FeB-type YPt (Pnma), (010) surface, 4.5 Å film by GGA-PBE (remark: doubtful: it includes the strain energy of another functional's geometry) -> γ_surf 1.3 J/m2
half-Heusler NiMnSb(110) surface (No. 216), 10.4 Å film by GGA-PBE -> γ_surf 1.2 J/m2
CsICl2 (R-3m), (11-20) surface, 6.0 Å film by PBE+D3 (remark: doubtful: it includes the strain energy of another functional's geometry) -> γ_surf 0.1 J/m2
Sn2SSe (R-3m), (11-20) surface, 10.5 Å film by DFT-LDA (remark: doubtful: it includes the strain energy of another functional's geometry) -> γ_surf 0.6 J/m2
IrNiSi2(110) surface (No. 25), 4.5 Å film by RPBE (remark: doubtful: it includes the strain energy of another functional's geometry) -> γ_surf 1.1 J/m2
NbZrN2(11-20) surface (No. 187), 7.6 Å film by r²SCAN (remark: doubtful: it includes the strain energy of another functional's geometry) -> γ_surf 2.5 J/m2
HfZr3O8(001) surface (No. 71), 3.5 Å film by r²SCAN -> γ_surf 2.1 J/m2
HfMoN2(11-20) surface (No. 187), 4.5 Å film by GGA-PBEsol -> γ_surf 1.9 J/m2
HfTaCN (R3m), (11-20) surface, 4.7 Å film by rev-vdW-DF2 (remark: doubtful: it includes the strain energy of another functional's geometry) -> γ_surf 3.5 J/m2
CoNiGeSi (P21/m), (010) surface, 6.5 Å film by GGA-PBEsol -> γ_surf 2.1 J/m2
Sn2CGe(11-20) surface (No. 160), 4.0 Å film by GGA-PBE -> γ_surf 0.4 J/m2
Pd5Ni(10-10) surface (No. 164), 7.2 Å film by MEAM (force field) -> γ_surf 1.6 J/m2